formula  symmetry  case  method  result
SrMg6Ga2  P4/mmm, no. 123  -  BLYP  near-Fermi-level density of states (DOS, window half-width ≈ 0.4 eV) 0.407 states/eV per atom
SrCa3Rh6Zn2  R3m, no. 160  -  r2SCAN  near-Fermi-level density of states (DOS, window half-width ≈ 0.4 eV) 0.793 states/eV per atom; ω_max(Γ) of the simulation cell 246.3 1/cm; enthalpy of mixing ΔH_mix from the R-3m end members Sr2Rh3Zn and Ca2Rh3Zn 5.373 meV atom⁻¹
Ta4Te5Se3  Cm, no. 8  -  r²SCAN+D3(BJ)  near-Fermi-level density of states (DOS, window half-width ≈ 0.4 eV) 0.510 states/eV per atom; ω_max(Γ) of the simulation cell 237.9 1/cm
WSb2  I4/mcm, no. 140  -  OFR2  near-Fermi-level density of states (DOS, window half-width ≈ 0.4 eV) 0.633 states/eV per atom
SrZnNiSi2N  F222, no. 22  -  PBEsol  near-Fermi-level density of states (DOS, window half-width ≈ 0.4 eV) 0.330 states/eV per atom; ω_max(Γ) of the simulation cell 968.9 1/cm; enthalpy of mixing ΔH_mix from the I4/mmm end members SrNi2Si2N and SrZn2Si2N 18 meV atom⁻¹
LuAg2In  I4/mmm, no. 139  -  r2SCAN  near-Fermi-level density of states (DOS, window half-width ≈ 0.4 eV) 0.315 states/eV per atom
TaNbB4  Pmma  2 + 2 superlattice  PBEsol  near-Fermi-level density of states (DOS, window half-width ≈ 0.4 eV) 0.315 states/eV per atom; G_VRH 219.1 GPa; Young's modulus (Voigt–Reuss–Hill average) 532.4 GPa; ν_H 0.215; longitudinal sound speed in the polycrystalline material 7.892 km s⁻¹; shear sound speed (polycrystalline) 4.756 km s⁻¹
La4Au3Ge  Pmm2, no. 25  -  optB88-vdW  near-Fermi-level density of states (DOS, window half-width ≈ 0.4 eV) 0.916 states/eV per atom
Nb6Pt3CuNi2  C2/m, no. 12  at 10 GPa  PBEsol  near-Fermi-level density of states (DOS, window half-width ≈ 0.4 eV) 0.642 states/eV per atom
ScAu  P4/nmm, no. 129  -  revTPSS  near-Fermi-level density of states (DOS, window half-width ≈ 0.4 eV) 0.912 states/eV per atom
In5Ga2As3Bi4  R3m, no. 160  -  vdW-DF3-opt2  near-Fermi-level density of states (DOS, window half-width ≈ 0.4 eV) 0.150 states/eV per atom
Mg2La4TlGaN2  I4/mmm, no. 139  -  PBEsol  near-Fermi-level density of states (DOS, window half-width ≈ 0.4 eV) 0.497 states/eV per atom; G_VRH 45.29 GPa; Young's modulus (Voigt–Reuss–Hill average) 112.9 GPa; ω_max(Γ) of the simulation cell 392.8 1/cm; ν_H 0.247; longitudinal sound speed in the polycrystalline material 4.500 km s⁻¹
Ba2GaTe4  P21/m, no. 11  -  PBEsol  near-Fermi-level density of states (DOS, window half-width ≈ 0.4 eV) 0.085 states/eV per atom; G_VRH 14.30 GPa; Young's modulus (Voigt–Reuss–Hill average) 36.74 GPa; ω_max(Γ) of the simulation cell 220.2 1/cm; ν_H 0.284; longitudinal sound speed in the polycrystalline material 2.870 km s⁻¹
TaWMo2S8  P3m1, no. 156  -  PBEsol+SOC  near-Fermi-level density of states (DOS, window half-width ≈ 0.4 eV) 0.182 states/eV per atom
ZrTa3Ge4Te4  I4mm, no. 107  -  r2SCAN  near-Fermi-level density of states (DOS, window half-width ≈ 0.4 eV) 0.389 states/eV per atom
LaCuAl3  Fmm2  -  PBEsol  near-Fermi-level density of states (DOS, window half-width ≈ 0.4 eV) 0.310 states/eV per atom; ω_max(Γ) of the simulation cell 341.4 1/cm
W8Al3C  P422  -  BEEF-vdW  near-Fermi-level density of states (DOS, window half-width ≈ 0.4 eV) 0.640 states/eV per atom
TaNbN2  P-62m, no. 189  -  PBEsol  near-Fermi-level density of states (DOS, window half-width ≈ 0.4 eV) 0.113 states/eV per atom; G_VRH 244.1 GPa; Young's modulus (Voigt–Reuss–Hill average) 594.6 GPa; elastic tensor component C11 641.8 GPa; elastic tensor component C12 216.8 GPa; elastic tensor component C13 153.5 GPa
Pd3FeAg2  P4/mmm, no. 123  -  GAM  near-Fermi-level density of states (DOS, window half-width ≈ 0.4 eV) 0.674 states/eV per atom; spin polarization P close to the Fermi level -51.96 %; highest spin magnetic moment among all atomic sites 3.360 μ_B
Ge2MnTe4  C2/m, no. 12  -  r²SCAN+rVV10  near-Fermi-level density of states (DOS, window half-width ≈ 0.4 eV) 0.405 states/eV per atom; spin polarization P close to the Fermi level 12.84 %; highest spin magnetic moment among all atomic sites 4.131 μ_B
NbMo5  P2/m, no. 10  -  PBEsol  near-Fermi-level density of states (DOS, window half-width ≈ 0.4 eV) 0.555 states/eV per atom
La3Bi6SbAs2  C2/m  -  r²SCAN+SOC  near-Fermi-level density of states (DOS, window half-width ≈ 0.4 eV) 0.587 states/eV per atom
CV2  P-3m1, no. 164  -  r2SCAN  near-Fermi-level density of states (DOS, window half-width ≈ 0.4 eV) 0.526 states/eV per atom; direction-averaged Drude plasma frequency 2.738 eV; Drude ħω_p (ab-plane component) 2.659 eV; Drude plasma energy ħω_p along the c axis 2.888 eV; ρ × λ (directional average) 22.07 10⁻¹⁶ Ω m²; basal-plane ρλ 23.26 10⁻¹⁶ Ω m²
ZrW2N3  R32, no. 155  -  HSE06  near-Fermi-level density of states (DOS, window half-width ≈ 0.4 eV) 0.311 states/eV per atom